At the HSE06 at r2SCAN's lattice level, the O-N pair (O_i–N_i) in diamond cubic silicon (#227) (charge state -1, Cs symmetry) shows an average O–Si bond length (2 bonds of the defect O, 64-site supercell, single k-point) of 1.642 Å and an average N–Si bond length (3 bonds of the defect N, 64-site supercell, single k-point) of 1.736 Å.